Computed values

With r²SCAN, we obtain for intermetallic Mg2TiRh3 (P4/mmm, tetragonal) a plasma frequency ωp of 4.40 eV, a r.m.s. Fermi speed of 5.87 ×10⁵ m/s, a ρλ of 15.8 ×10⁻¹⁶ Ω m², a smallest principal plasma frequency of 4.35 eV, a Drude plasma energy (maximum over directions) of 4.43 eV and a resistivity–mean free path product along the best axis of 15.5 ×10⁻¹⁶ Ω m².
With r²SCAN, we obtain for the yttrium aluminum sulfide Y5AlS4 (I4/m, tetragonal) a plasma frequency ωp of 3.74 eV, a r.m.s. Fermi speed of 6.42 ×10⁵ m/s, a ρλ of 23.0 ×10⁻¹⁶ Ω m², a smallest principal plasma frequency of 3.45 eV, a Drude plasma energy (maximum over directions) of 4.28 eV and a resistivity–mean free path product along the best axis of 18.1 ×10⁻¹⁶ Ω m².
With r²SCAN, we obtain for SrPdAuZn (R3m) a plasma frequency ωp of 4.93 eV, a r.m.s. Fermi speed of 8.13 ×10⁵ m/s, a ρλ of 17.6 ×10⁻¹⁶ Ω m², a smallest principal plasma frequency of 2.71 eV, a Drude plasma energy (maximum over directions) of 5.72 eV and a resistivity–mean free path product along the best axis of 13.5 ×10⁻¹⁶ Ω m².
Calculations on Sc3CrC4 (Immm) with r²SCAN yield a plasma frequency ωp of 1.23 eV, a r.m.s. Fermi speed of 3.07 ×10⁵ m/s, a ρλ of 122 ×10⁻¹⁶ Ω m², a smallest principal plasma frequency of 1.09 eV, a Drude plasma energy (maximum over directions) of 1.45 eV and a resistivity–mean free path product along the best axis of 103 ×10⁻¹⁶ Ω m².